Simulation summary

| crystal | symmetry | functional | result |
|---|---|---|---|
| Ca5Ag2Zn | I4/mcm | r²SCAN | closest Ag–Ag contact distance 2.82 Å; nearest-neighbour Ca–Ag distance 3.16 Å; nearest-neighbour Ca–Zn distance 3.35 Å |
| C₃H₉AlCl₂OSi | No. 14 | r2SCAN+rVV10 | nearest-neighbour H–C distance 1.09 Å; nearest-neighbour Si–O distance 1.72 Å; nearest-neighbour Al–O distance 1.80 Å; nearest-neighbour Al–Cl distance 2.10 Å |
| scandium palladium silicide (ScPd₆Si₄) | No. 187 | r²SCAN | nearest-neighbour Pd–Si distance 2.37 Å; nearest-neighbour Sc–Si distance 2.97 Å |
| Fr2Pb2S3 | I213 | r2SCAN+rVV10 | nearest-neighbour Pb–S distance 2.64 Å; nearest-neighbour Fr–S distance 3.53 Å |